Relaxed structures from a DFT study of these cases:
- an O vacancy with added H near the interface of amorphous La2O3 on amorphous SiO2
- an O vacancy near the interface of amorphous La2O3 on amorphous SiO2

They can include metastable forms and reference structures, such as a clean host or a free molecule. Learned potentials proposed many of the starting structures, and made any amorphous part.

A periodic cell (HLa36O123Si35, charge +3), relaxed in HSE06:
195
Lattice="11 0 0 0 11 0 0 0 26.0342" pbc="T T T"
La 4.889 10.467 0.065
O 4.777 5.748 0.242
La 1.351 0.914 0.339
O 5.788 8.145 0.288
O 0.964 8.135 0.375
O 7.458 10.853 0.621
La 8.759 2.989 0.746
O 2.745 3.397 0.699
O 10.005 0.451 0.831
O 0.16 3.378 0.859
La 10.321 6.377 0.861
O 2.997 10.55 1.081
La 2.821 6.95 1.314
O 5.936 3.114 1.504
O 8.695 4.869 2.202
La 7.339 8.974 2.276
O 5.375 10.556 2.447
O 0.972 6.037 2.502
O 9.495 8.078 2.514
La 6.25 5.196 2.602
O 1.359 1.195 2.878
O 8.57 2.024 2.883
La 2.245 3.853 3.099
O 3.938 5.571 3.155
La 10.177 0.206 3.269
La 6.409 1.499 3.319
O 2.701 8.25 3.292
La 2.982 10.558 3.416
O 6.348 7.403 3.783
La 0.38 7.672 4.038
La 9.311 3.979 4.342
O 6.756 3.886 4.397
O 8.139 10.084 4.366
O 0.652 9.904 4.607
O 3.409 2.668 4.718
La 4.106 7.199 4.922
O 10.177 1.744 5.034
O 0.774 4.074 4.95
La 7.701 8.011 5.564
O 6.261 1.218 5.663
La 1.387 1.796 5.692
O 9.086 6.12 5.661
O 3.105 10.77 5.898
O 1.719 7.417 6.039
La 5.205 3.425 6.105
La 8.54 0.789 6.362
O 3.977 5.487 6.442
O 5.643 8.141 6.735
La 1.591 5.229 6.931
La 1.512 9.537 6.996
La 5.02 10.723 7.315
O 8.754 2.977 7.502
O 10.552 10.799 7.565
O 1.49 2.844 7.748
La 8.643 5.45 7.946
O 6.306 4.702 8.11
O 8.246 7.971 8.146
O 4.91 1.977 8.154
H 7.332 8.287 8.167
O 7.334 0.038 8.253
O 10.912 5.396 8.599
La 4.881 6.401 8.603
O 3.223 9.711 8.639
O 2.901 5.336 9.024
La 7.074 2.449 9.136
La 10.572 2.925 9.278
La 3.155 2.844 9.424
La 9.352 10.021 9.372
O 8.624 4.312 10.089
O 9.169 1.288 10.223
La 1.23 6.059 10.561
O 0.213 8.882 10.607
O 1.145 3.715 10.771
O 2.459 1.19 10.89
O 6.178 6.735 10.929
La 2.492 9.802 10.89
O 3.127 7.409 11.271
O 6.533 2.376 11.473
O 4.119 3.761 11.499
O 8.433 9.831 11.575
La 6.422 8.762 11.864
La 8.009 5.278 12.02
Si 5.39 3.146 12.318
O 4.824 10.48 12.295
La 8.563 1.187 12.387
La 1.999 2.601 12.622
O 10.648 6.293 12.626
La 4.206 6.1 12.77
La 10.253 8.779 12.8
O 6.009 4.451 13.04
O 0.043 1.52 13.095
O 1.466 9.73 13.147
O 1.921 5.098 13.159
O 4.662 2.034 13.299
O 8.837 3.422 13.267
O 8.136 7.555 13.347
Si 4.759 0.42 13.598
Si 0.555 5.668 13.828
O 5.69 7.66 13.892
O 9.582 10.722 14.092
O 3.36 0.195 14.383
O 6.118 0.227 14.505
Si 10.657 0.84 14.528
Si 2.061 10.229 14.549
Si 7.133 7.697 14.637
O 10.752 4.541 14.679
Si 9.455 3.545 14.752
O 0.945 6.898 14.868
O 0.948 0.183 15.285
O 9.94 2.094 15.319
O 3.503 6.362 15.384
O 2.535 8.922 15.383
O 7.378 9.124 15.366
O 8.273 4.112 15.709
O 7.433 6.577 15.748
Si 2.224 7.386 15.74
Si 6.703 10.498 15.863
O 5.628 4.78 16.148
Si 7.221 5.125 16.404
O 7.781 0.415 16.645
Si 4.214 5.425 16.581
O 3.095 4.313 16.927
O 5.463 10.208 16.85
O 2.071 7.328 17.345
O 0.948 2.924 17.714
O 4.461 6.422 17.826
Si 8.277 1.13 18.012
O 7.554 5.129 17.993
O 9.883 1.335 18.073
O 7.545 2.561 18.199
Si 2.37 3.542 18.156
Si 3.322 7.442 18.393
Si 5.19 9.875 18.408
O 3.904 8.922 18.489
O 3.392 2.37 18.576
Si 10.739 2.546 18.729
O 9.735 3.81 18.921
Si 8.117 3.909 18.901
O 6.51 9.148 19.046
O 4.851 0.244 19.201
O 7.89 0.293 19.327
O 1.999 4.536 19.389
Si 3.776 1.313 19.728
O 2.862 6.96 19.837
Si 7.597 9.881 20.008
O 2.455 0.53 20.232
O 0.371 2.146 20.174
O 9.028 9.161 20.29
O 7.596 4.038 20.425
Si 2.542 5.542 20.525
O 4.413 2.188 20.946
Si 1.109 0.978 21.02
O 3.905 4.859 21.063
O 0.06 10.769 21.12
O 0.361 8.187 21.241
Si 10.277 9.383 21.322
O 6.8 10.114 21.399
Si 4.416 3.542 21.814
O 1.539 5.919 21.753
Si 7.453 3.81 22.001
Si 1.376 7.463 22.274
O 2.908 8.063 22.31
O 5.878 3.826 22.419
O 1.629 1.504 22.471
O 8.028 2.367 22.505
O 8.147 5.013 22.816
O 9.619 9.41 22.795
Si 6.35 10.03 22.91
O 3.484 3.34 23.137
O 4.813 9.617 23.223
Si 3.893 8.313 23.539
O 6.453 0.481 23.631
Si 2.447 2.187 23.677
O 7.232 8.941 23.714
O 0.866 7.743 23.786
Si 7.593 1.631 23.884
O 4.862 7.092 23.963
Si 8.816 8.683 23.956
O 9.096 7.111 24.087
Si 8.367 5.667 24.266
O 8.858 0.883 24.595
O 1.329 2.968 24.597
O 3.356 1.351 24.731
O 0.96 10.292 24.803
O 3.059 8.649 24.912
O 7.013 2.671 24.95
O 6.957 5.985 25.035
Si 1.35 8.78 24.986
O 9.244 4.838 25.295
Si 5.62 6.827 25.392
O 9.178 9.319 25.405
La 4.87 3.461 25.558
O 1.417 5.498 25.808
Si 8.879 10.854 25.882
Si 1.376 3.924 25.962

A periodic cell (HLa36O123Si35, charge +3), relaxed in HSE06:
195
Lattice="11 0 0 0 11 0 0 0 26.0342" pbc="T T T"
La 4.936 10.425 0.112
O 4.786 5.714 0.233
La 1.363 0.92 0.322
O 5.785 8.109 0.322
O 0.962 8.145 0.387
O 2.735 3.418 0.676
O 7.477 10.807 0.669
O 10.022 0.452 0.835
La 8.771 2.986 0.754
La 10.304 6.391 0.829
O 0.164 3.376 0.857
O 3.018 10.583 1.072
La 2.812 6.914 1.279
O 5.915 3.092 1.499
O 8.68 4.86 2.192
La 7.342 8.934 2.402
O 0.954 6.017 2.47
O 9.512 8.068 2.466
O 5.362 10.525 2.478
La 6.24 5.196 2.59
O 1.351 1.196 2.873
O 8.552 2.002 2.891
La 2.198 3.844 3.065
O 3.91 5.547 3.11
O 2.674 8.243 3.245
La 10.175 0.209 3.263
La 6.378 1.513 3.287
La 2.966 10.543 3.399
O 6.325 7.357 3.82
La 0.342 7.66 3.986
O 6.717 3.851 4.368
La 9.281 3.99 4.351
O 8.158 10.025 4.436
O 0.634 9.889 4.59
O 3.378 2.692 4.707
La 4.072 7.183 4.847
O 0.742 4.093 4.934
O 10.184 1.731 5.036
O 6.205 1.202 5.635
La 1.399 1.793 5.673
O 8.99 6.041 5.653
La 7.645 8.004 5.777
O 3.029 10.799 5.878
O 1.651 7.394 6
La 5.186 3.409 6.083
La 8.5 0.774 6.309
O 3.941 5.475 6.445
O 5.442 8.121 6.658
La 1.57 5.221 6.881
La 1.419 9.513 6.942
La 4.954 10.71 7.262
O 8.72 2.898 7.509
O 10.46 10.754 7.605
O 1.51 2.83 7.747
La 8.617 5.47 7.964
O 4.859 1.953 8.144
O 6.253 4.674 8.082
O 8.315 7.828 8.069
O 7.262 10.954 8.16
La 4.875 6.485 8.426
O 10.909 5.322 8.552
O 3.154 9.648 8.564
La 7.031 2.435 9.098
O 2.84 5.517 9.094
La 10.512 2.755 9.225
La 9.09 9.828 9.211
La 3.156 2.905 9.412
H 7.446 7.343 9.546
O 8.756 4.263 10.089
O 8.972 1.23 10.18
O 6.892 6.977 10.278
La 1 5.973 10.421
O 0.399 8.522 10.587
O 1.101 3.629 10.717
La 2.498 9.742 10.765
O 2.584 1.146 10.866
O 6.542 2.679 11.43
O 4.054 7.881 11.446
O 4.024 3.851 11.546
O 8.467 9.719 11.507
La 6.323 8.715 11.893
La 8.156 5.162 12.011
La 8.365 1.039 12.318
Si 5.37 3.342 12.308
O 5.753 10.937 12.383
La 1.983 2.552 12.567
O 10.571 6.223 12.631
La 10.238 8.722 12.717
O 10.956 1.556 12.911
O 5.949 4.726 12.943
La 4.055 6.163 12.938
O 1.497 9.647 13.006
O 1.859 5.097 13.178
O 8.759 3.326 13.298
O 8.109 7.512 13.344
O 4.77 2.232 13.387
Si 5.044 0.631 13.645
Si 0.493 5.653 13.85
O 5.674 7.593 13.929
O 3.562 0.029 13.973
O 9.676 10.673 14.027
Si 2.174 10.235 14.33
Si 10.703 0.862 14.361
Si 7.133 7.682 14.642
O 10.675 4.541 14.697
Si 9.416 3.487 14.761
O 6.109 0.519 14.866
O 0.913 6.917 14.857
O 1.153 0.35 14.976
O 10.002 2.052 15.27
O 2.531 8.967 15.288
O 7.305 9.181 15.255
O 3.446 6.4 15.422
O 8.236 4.082 15.718
Si 2.179 7.458 15.734
O 7.468 6.607 15.798
Si 6.711 10.497 15.98
O 5.609 4.852 16.152
Si 7.221 5.136 16.417
Si 4.193 5.472 16.614
O 7.862 0.255 16.812
O 5.477 10.099 16.935
O 3.091 4.347 16.963
O 2.042 7.465 17.338
O 0.955 2.931 17.731
O 4.415 6.487 17.843
O 7.538 5.093 18.007
Si 8.324 1.084 18.114
O 9.924 1.316 18.126
O 7.572 2.515 18.217
Si 2.38 3.535 18.176
Si 3.272 7.496 18.422
Si 5.202 9.861 18.503
O 3.409 2.354 18.551
O 3.889 8.949 18.627
Si 10.757 2.551 18.76
O 9.736 3.804 18.938
Si 8.115 3.878 18.914
O 6.531 9.152 19.134
O 4.889 0.264 19.244
O 2.014 4.492 19.436
O 7.942 0.313 19.468
Si 3.788 1.326 19.735
O 2.764 6.954 19.826
Si 7.624 9.878 20.091
O 2.468 0.537 20.23
O 0.389 2.157 20.204
O 9.045 9.131 20.33
O 7.585 4.001 20.435
Si 2.533 5.537 20.547
O 4.4 2.233 20.938
Si 1.123 0.972 21.03
O 3.933 4.912 21.069
O 0.077 10.76 21.125
O 0.38 8.178 21.266
Si 10.298 9.373 21.352
O 6.824 10.105 21.475
Si 4.413 3.579 21.817
O 1.54 5.899 21.786
Si 7.448 3.787 22.016
Si 1.386 7.446 22.3
O 2.923 8.035 22.331
O 5.874 3.823 22.441
O 1.642 1.49 22.478
O 8.015 2.343 22.524
O 8.15 4.998 22.812
O 9.631 9.411 22.821
Si 6.351 10.024 22.975
O 3.454 3.38 23.119
O 4.815 9.602 23.262
Si 3.903 8.29 23.564
O 6.431 0.48 23.688
Si 2.444 2.208 23.67
O 0.87 7.736 23.805
O 7.244 8.947 23.781
Si 7.593 1.617 23.914
O 4.884 7.076 23.975
Si 8.833 8.677 23.983
O 9.105 7.1 24.081
Si 8.377 5.653 24.261
O 8.846 0.848 24.618
O 1.308 2.972 24.581
O 3.367 1.392 24.722
O 0.992 10.291 24.792
O 3.065 8.613 24.936
O 7.035 2.676 24.971
O 6.979 5.977 25.046
Si 1.359 8.778 24.997
O 9.261 4.819 25.279
Si 5.635 6.804 25.406
O 9.219 9.299 25.429
La 4.866 3.432 25.547
O 1.393 5.504 25.774
Si 1.361 3.931 25.941
Si 8.887 10.825 25.916

A periodic cell (HLa36O123Si35, charge +2, net moment 1 μB), relaxed in HSE06:
195
Lattice="11 0 0 0 11 0 0 0 26.0342" pbc="T T T"
La 4.886 10.471 0.089
O 4.77 5.755 0.22
O 5.785 8.15 0.266
La 1.357 0.918 0.352
O 0.966 8.138 0.357
O 7.459 10.864 0.605
O 2.744 3.381 0.7
O 10.005 0.466 0.826
La 8.744 3.004 0.765
O 0.156 3.39 0.846
La 10.328 6.375 0.848
O 2.975 10.521 1.078
La 2.83 6.971 1.317
O 5.963 3.124 1.498
O 8.702 4.881 2.198
La 7.367 8.968 2.268
O 5.356 10.577 2.422
O 0.976 6.044 2.483
O 9.503 8.054 2.465
La 6.253 5.214 2.632
O 1.383 1.211 2.871
O 8.572 2.048 2.895
La 2.237 3.89 3.104
O 3.933 5.582 3.12
La 10.183 0.244 3.275
La 6.413 1.49 3.34
O 2.687 8.254 3.285
La 2.974 10.551 3.426
O 6.368 7.408 3.751
La 0.358 7.657 4.034
O 8.123 10.127 4.287
O 6.757 3.902 4.411
La 9.315 4.017 4.363
O 0.63 9.893 4.56
O 3.397 2.752 4.752
O 0.765 4.146 4.949
La 4.096 7.229 4.939
O 10.215 1.79 5.024
O 6.233 1.238 5.644
La 7.648 8.093 5.59
La 1.418 1.834 5.699
O 9.044 6.158 5.656
O 3.057 10.823 5.886
O 1.697 7.423 6.027
La 5.211 3.456 6.138
La 8.525 0.856 6.343
O 3.991 5.529 6.469
O 5.555 8.35 6.511
La 1.621 5.25 6.948
La 1.443 9.563 6.963
La 4.992 10.682 7.372
O 8.745 3.02 7.475
O 10.456 10.767 7.514
O 1.477 2.854 7.76
La 8.646 5.479 7.938
O 6.322 4.748 8.145
O 8.181 7.959 8.118
O 7.377 0.175 8.222
O 4.91 2.013 8.166
H 7.313 8.262 8.46
O 10.927 5.416 8.604
O 3.052 9.819 8.601
La 4.88 6.413 8.758
La 7.07 2.477 9.143
O 2.908 5.313 9.059
La 10.557 2.957 9.291
La 9.273 10.041 9.349
La 3.144 2.823 9.439
O 8.635 4.321 10.094
O 9.183 1.294 10.235
La 1.223 6.064 10.572
O 0.188 8.861 10.61
O 1.135 3.706 10.788
O 2.472 1.179 10.923
La 2.504 9.787 10.867
O 6.116 6.542 11.061
O 3.147 7.386 11.211
O 6.538 2.367 11.494
O 4.131 3.739 11.508
O 8.403 9.831 11.572
La 6.378 8.748 11.759
La 7.973 5.245 12.045
Si 5.384 3.114 12.345
O 4.82 10.441 12.33
La 8.552 1.161 12.386
La 1.996 2.592 12.634
O 10.668 6.29 12.644
La 4.244 6.076 12.749
La 10.235 8.767 12.768
O 0.047 1.498 13.109
O 5.995 4.389 13.119
O 1.466 9.697 13.148
O 1.937 5.087 13.169
O 4.637 1.997 13.303
O 8.84 3.386 13.278
O 8.131 7.519 13.316
Si 4.749 0.389 13.619
Si 0.571 5.65 13.836
O 5.671 7.651 13.877
O 9.571 10.704 14.098
O 3.353 0.165 14.412
O 6.11 0.236 14.533
Si 10.653 0.814 14.534
Si 7.122 7.688 14.593
Si 2.053 10.197 14.551
O 10.771 4.506 14.672
Si 9.469 3.518 14.753
O 0.953 6.856 14.904
O 0.937 0.144 15.294
O 9.948 2.072 15.338
O 7.381 9.109 15.341
O 3.521 6.347 15.403
O 2.532 8.896 15.394
O 8.296 4.11 15.711
O 7.421 6.572 15.72
Si 2.236 7.36 15.752
Si 6.712 10.476 15.857
O 5.645 4.757 16.17
Si 7.238 5.124 16.391
Si 4.233 5.411 16.59
O 7.791 0.387 16.652
O 3.111 4.3 16.939
O 5.479 10.176 16.854
O 2.087 7.31 17.361
O 0.967 2.899 17.715
O 4.479 6.403 17.842
Si 8.287 1.12 18.006
O 7.584 5.133 17.981
O 9.895 1.316 18.08
O 7.565 2.558 18.184
Si 2.382 3.53 18.163
Si 3.339 7.423 18.402
Si 5.205 9.857 18.41
O 3.921 8.903 18.509
O 3.407 2.365 18.591
Si 10.754 2.528 18.727
O 9.756 3.798 18.912
Si 8.138 3.907 18.884
O 6.527 9.137 19.052
O 4.863 0.23 19.198
O 7.893 0.298 19.329
O 1.994 4.525 19.391
Si 3.792 1.298 19.734
O 2.875 6.943 19.846
Si 7.61 9.882 20.008
O 2.468 0.516 20.233
O 0.385 2.134 20.175
O 9.044 9.164 20.278
O 7.619 4.036 20.41
Si 2.543 5.526 20.529
Si 1.125 0.969 21.024
O 4.433 2.165 20.954
O 3.902 4.832 21.059
O 0.077 10.76 21.125
O 0.365 8.176 21.23
Si 10.287 9.377 21.319
O 6.82 10.117 21.399
Si 4.43 3.525 21.816
O 1.544 5.913 21.757
Si 7.469 3.815 21.987
Si 1.382 7.461 22.268
O 2.91 8.068 22.295
O 5.894 3.831 22.396
O 1.649 1.5 22.47
O 8.044 2.375 22.497
O 8.157 5.025 22.796
O 9.621 9.404 22.786
Si 6.354 10.041 22.906
O 3.507 3.322 23.142
O 4.816 9.626 23.192
Si 3.897 8.325 23.523
O 6.456 0.497 23.613
Si 2.462 2.176 23.686
O 7.234 8.955 23.714
O 0.869 7.751 23.775
Si 7.6 1.642 23.877
O 4.865 7.103 23.942
Si 8.817 8.691 23.957
O 9.092 7.118 24.085
Si 8.365 5.67 24.255
O 8.862 0.886 24.579
O 1.341 2.965 24.591
O 3.364 1.338 24.739
O 0.96 10.303 24.791
O 7.017 2.684 24.936
O 3.061 8.663 24.891
O 6.949 5.986 25.009
Si 1.353 8.792 24.976
O 9.238 4.838 25.28
Si 5.615 6.832 25.375
O 9.187 9.332 25.399
La 4.878 3.465 25.587
O 1.439 5.495 25.794
Si 8.882 10.867 25.876
Si 1.383 3.923 25.959

A periodic cell (HLa36O123Si35, charge +2, net moment 1 μB), relaxed in HSE06:
195
Lattice="11 0 0 0 11 0 0 0 26.0342" pbc="T T T"
Si 1.402 3.849 0.034
O 4.67 5.816 0.227
O 5.704 8.2 0.153
O 0.901 8.124 0.297
La 1.293 0.805 0.413
O 7.376 10.938 0.457
O 9.93 0.416 0.824
La 8.713 2.986 0.767
O 2.755 3.256 0.8
O 0.155 3.297 0.916
La 10.332 6.379 0.93
O 2.936 10.346 1.03
La 2.789 7.199 1.405
O 6.075 3.216 1.495
La 7.281 9 2.018
O 8.747 4.877 2.239
O 5.332 10.69 2.255
O 0.963 6.161 2.57
O 9.394 8.088 2.555
La 6.32 5.254 2.699
O 1.296 0.821 2.926
O 8.642 2.041 2.897
La 2.341 4.096 3.132
O 3.961 5.726 3.158
La 10.078 0.079 3.317
La 6.501 1.422 3.379
O 2.691 8.407 3.407
La 3.197 10.612 3.354
O 6.41 7.485 3.631
O 7.829 10.348 3.893
La 9.369 3.93 4.327
La 0.11 7.446 4.344
O 6.856 3.956 4.473
O 3.478 2.782 4.677
O 0.821 4.229 4.94
O 10.271 1.743 5.007
La 4.156 7.374 4.994
O 10.329 9.491 5.238
La 7.837 8.321 5.269
O 9.227 6.275 5.569
O 6.345 1.277 5.7
La 1.483 1.886 5.657
O 2.74 10.797 5.792
O 1.731 7.49 6.118
La 5.296 3.478 6.163
O 5.737 8.716 6.209
La 8.655 0.827 6.4
O 4.111 5.624 6.487
La 1.761 5.274 6.983
La 1.322 9.62 7.091
O 8.841 3.028 7.426
La 5.093 10.632 7.464
O 1.636 2.897 7.716
O 10.649 0.317 7.874
La 8.75 5.418 7.853
O 6.426 4.719 8.144
O 4.991 2.011 8.188
O 7.466 0.168 8.274
O 10.991 5.363 8.566
O 3.033 9.88 8.603
H 6.631 8.688 8.8
La 4.962 6.357 8.941
O 2.97 5.239 9.093
La 7.136 2.515 9.171
La 10.65 2.807 9.166
O 5.789 8.784 9.275
La 3.206 2.757 9.451
La 9.395 10.208 9.478
O 8.679 4.345 10.036
O 9.171 1.373 10.344
La 1.261 5.937 10.576
O 0.214 8.993 10.628
O 1.159 3.621 10.755
La 2.522 9.768 10.881
O 2.526 1.134 10.965
O 6.131 6.45 11.102
O 3.207 7.331 11.172
O 6.568 2.402 11.503
O 4.152 3.745 11.521
O 8.434 9.875 11.604
La 6.407 8.728 11.669
La 8.03 5.224 12.011
O 4.881 10.436 12.295
Si 5.405 3.127 12.362
La 8.528 1.17 12.486
La 2.011 2.561 12.636
O 10.676 6.276 12.64
La 4.275 6.068 12.786
La 10.254 8.768 12.792
O 0.067 1.468 13.125
O 1.94 5.069 13.138
O 6.016 4.387 13.152
O 1.499 9.656 13.173
O 4.664 1.983 13.295
O 8.875 3.396 13.298
O 8.142 7.538 13.293
Si 4.791 0.372 13.592
Si 0.588 5.641 13.828
O 5.679 7.697 13.844
O 9.612 10.677 14.153
O 3.407 0.122 14.395
O 6.161 0.233 14.501
Si 10.694 0.798 14.559
Si 7.127 7.702 14.566
Si 2.097 10.174 14.563
O 10.807 4.504 14.69
Si 9.505 3.52 14.773
O 0.986 6.852 14.884
O 0.997 0.145 15.304
O 9.978 2.064 15.346
O 3.543 6.32 15.405
O 2.565 8.879 15.424
O 7.39 9.1 15.36
O 8.33 4.106 15.729
O 7.412 6.555 15.669
Si 2.26 7.339 15.755
Si 6.721 10.477 15.85
O 5.665 4.728 16.172
Si 7.254 5.123 16.378
Si 4.249 5.371 16.589
O 7.783 0.402 16.654
O 5.46 10.203 16.822
O 3.126 4.254 16.919
O 2.097 7.261 17.36
O 0.968 2.859 17.706
O 4.489 6.357 17.846
Si 8.269 1.141 18.01
O 7.605 5.162 17.968
O 9.879 1.314 18.098
Si 2.376 3.509 18.149
O 7.565 2.588 18.182
Si 3.352 7.385 18.398
Si 5.188 9.853 18.373
O 3.927 8.869 18.47
O 3.397 2.362 18.628
Si 10.752 2.524 18.73
O 9.771 3.808 18.895
Si 8.153 3.937 18.877
O 6.528 9.143 18.989
O 4.823 0.203 19.188
O 7.845 0.328 19.328
O 1.959 4.539 19.336
Si 3.771 1.275 19.756
O 2.901 6.913 19.848
Si 7.582 9.892 19.972
O 0.379 2.143 20.184
O 9.023 9.195 20.246
O 2.441 0.505 20.26
O 7.647 4.084 20.405
Si 2.502 5.501 20.508
O 4.425 2.116 20.987
Si 1.104 0.979 21.051
O 3.809 4.756 21.082
O 0.33 8.192 21.177
O 0.042 10.781 21.157
Si 10.254 9.39 21.302
O 6.764 10.086 21.349
O 1.477 5.909 21.706
Si 4.405 3.483 21.841
Si 7.453 3.829 21.974
Si 1.333 7.457 22.213
O 2.859 8.065 22.238
O 5.875 3.863 22.35
O 1.627 1.518 22.495
O 8 2.369 22.453
O 8.143 5 22.837
O 9.579 9.369 22.766
Si 6.316 10.018 22.861
O 3.54 3.258 23.204
O 4.773 9.613 23.157
Si 3.846 8.307 23.469
O 6.443 0.472 23.567
Si 2.451 2.143 23.735
O 0.815 7.727 23.721
O 7.184 8.916 23.655
Si 7.566 1.64 23.838
O 4.801 7.074 23.881
Si 8.761 8.668 23.933
O 9.034 7.104 24.108
Si 8.31 5.659 24.296
O 8.865 0.915 24.519
O 1.363 2.945 24.662
O 3.326 1.249 24.766
O 2.998 8.653 24.823
O 0.891 10.286 24.755
O 6.964 2.671 24.896
Si 1.296 8.773 24.915
O 6.863 5.962 25.012
O 9.183 4.859 25.35
Si 5.526 6.835 25.335
O 9.102 9.335 25.373
La 4.886 3.526 25.663
Si 8.833 10.892 25.808
O 1.47 5.428 25.973
La 4.803 10.533 25.958

A periodic cell (HLa36O123Si35, net moment 1 μB), relaxed in HSE06:
195
Lattice="11 0 0 0 11 0 0 0 26.0342" pbc="T T T"
Si 1.344 3.869 0.086
La 4.877 10.43 0.093
O 5.673 8.098 0.273
O 0.962 8.161 0.339
La 1.305 0.857 0.474
O 7.385 10.791 0.596
O 9.95 0.389 0.845
La 8.697 2.993 0.797
O 0.091 3.233 0.883
O 2.703 3.325 0.862
La 10.315 6.45 0.956
O 2.996 10.475 1.107
La 2.795 6.99 1.418
O 6.095 3.257 1.552
O 8.777 4.944 2.24
La 7.222 8.96 2.475
O 5.363 10.557 2.454
O 0.891 6.141 2.634
O 9.486 8.246 2.588
O 8.579 2.014 2.848
La 6.453 5.273 2.82
O 1.271 0.905 2.941
O 4.089 5.672 2.943
La 10.043 0.018 3.299
La 6.351 1.499 3.432
La 2.701 3.789 3.35
O 2.81 8.282 3.388
La 3.093 10.581 3.472
O 6.387 7.451 4.015
O 4.112 2.25 4.119
La 9.572 3.862 4.279
La 0.125 7.539 4.28
O 7.895 10.238 4.344
O 6.947 3.99 4.567
O 0.966 3.6 4.881
O 0.371 9.803 4.888
O 10.051 1.6 5.05
La 4.01 7.099 4.962
O 3.553 4.883 5.62
O 10.032 5.725 5.669
O 6.271 1.325 5.792
La 1.165 1.462 5.812
O 2.984 10.741 5.982
O 1.797 7.324 6.091
La 7.394 8.547 6.053
La 5.295 3.426 6.152
La 8.445 0.979 6.521
La 1.41 5.079 6.746
O 5.246 8.138 6.854
La 1.329 9.392 7.075
O 8.716 3.116 7.533
O 9.067 8.003 7.53
La 4.843 10.637 7.518
O 10.605 0.097 7.676
O 1.451 2.755 7.73
O 7.335 10.271 7.655
La 8.846 5.695 7.852
O 6.224 4.96 8.091
O 4.96 2.01 8.248
O 10.926 5.248 8.618
O 2.962 9.793 8.631
O 2.905 5.34 8.846
La 4.813 6.689 8.983
La 9.287 9.752 9.15
La 10.522 2.83 9.185
La 7.001 2.958 9.213
La 3.126 2.896 9.369
H 5.343 9.078 9.696
O 8.85 1.36 9.966
O 8.588 4.429 10.105
La 1.205 6.009 10.459
O 0.287 8.922 10.473
O 1.135 3.676 10.729
O 2.541 1.199 10.896
La 2.574 9.799 10.855
O 6.011 6.585 11.125
O 3.17 7.298 11.062
O 8.441 9.926 11.436
O 6.509 2.422 11.511
O 4.131 3.79 11.491
La 6.459 8.802 11.751
La 8.046 5.408 12.019
La 8.531 1.205 12.175
O 4.872 10.488 12.343
Si 5.37 3.178 12.365
La 1.999 2.595 12.571
O 10.696 6.307 12.641
La 10.226 8.775 12.586
La 4.256 6.115 12.749
O 0.017 1.481 12.976
O 5.974 4.452 13.138
O 1.485 9.634 13.101
O 8.839 3.439 13.208
O 1.953 5.077 13.17
O 4.616 2.048 13.318
O 8.164 7.638 13.376
Si 4.738 0.435 13.62
Si 0.59 5.651 13.825
O 5.689 7.715 13.895
O 9.511 10.708 13.971
O 3.319 0.175 14.37
Si 10.597 0.805 14.401
Si 2.027 10.189 14.497
O 6.066 0.289 14.579
Si 7.128 7.753 14.627
Si 9.458 3.528 14.682
O 10.769 4.51 14.651
O 0.977 6.828 14.927
O 0.879 0.138 15.184
O 9.936 2.067 15.238
O 3.545 6.372 15.428
O 2.507 8.915 15.394
O 7.342 9.149 15.436
O 8.305 4.117 15.684
O 7.433 6.596 15.719
Si 2.244 7.373 15.758
Si 6.684 10.538 15.887
O 5.669 4.772 16.193
Si 7.267 5.143 16.377
Si 4.257 5.428 16.602
O 7.785 0.451 16.652
O 5.457 10.272 16.908
O 3.14 4.31 16.962
O 2.103 7.329 17.371
O 0.991 2.896 17.734
O 4.497 6.417 17.86
Si 8.29 1.171 18.003
O 7.628 5.169 17.971
O 9.899 1.353 18.087
O 7.58 2.611 18.193
Si 2.399 3.543 18.179
Si 3.351 7.432 18.414
Si 5.194 9.892 18.447
O 3.927 8.915 18.525
O 3.418 2.38 18.632
Si 10.768 2.553 18.745
O 9.787 3.836 18.909
Si 8.167 3.953 18.895
O 6.526 9.171 19.067
O 4.837 0.235 19.274
O 7.874 0.348 19.317
O 1.986 4.545 19.391
Si 3.773 1.317 19.792
O 2.888 6.943 19.853
Si 7.611 9.934 20.006
O 0.373 2.166 20.207
O 9.052 9.226 20.249
O 2.439 0.549 20.28
O 7.669 4.069 20.427
Si 2.519 5.539 20.545
O 4.41 2.179 21.007
Si 1.11 1.017 21.091
O 3.846 4.827 21.115
O 0.33 8.216 21.217
O 0.059 10.809 21.185
Si 10.262 9.421 21.332
O 6.844 10.179 21.399
O 1.49 5.944 21.737
Si 4.412 3.537 21.878
Si 7.475 3.82 22.005
O 2.861 8.104 22.245
Si 1.341 7.492 22.259
O 5.896 3.872 22.362
O 1.641 1.561 22.524
O 8.018 2.365 22.506
O 8.168 4.994 22.848
O 9.555 9.42 22.772
Si 6.31 10.098 22.887
O 4.76 9.69 23.073
O 3.53 3.317 23.218
Si 3.869 8.383 23.456
O 6.384 0.547 23.6
O 7.171 9.022 23.723
Si 2.464 2.187 23.781
O 4.886 7.196 23.831
O 0.839 7.768 23.764
Si 7.551 1.656 23.901
Si 8.749 8.706 23.946
O 8.996 7.133 24.014
Si 8.309 5.687 24.301
O 8.787 0.865 24.609
O 1.371 2.991 24.686
O 3.357 1.319 24.805
O 3.046 8.704 24.826
O 0.942 10.326 24.78
O 6.97 2.712 24.938
O 6.862 5.982 25.001
Si 1.341 8.817 24.964
Si 5.507 6.829 25.311
O 9.194 4.925 25.365
O 9.16 9.306 25.383
La 4.85 3.481 25.748
Si 8.816 10.822 25.902
O 1.345 5.446 25.988
O 4.541 5.761 26.032
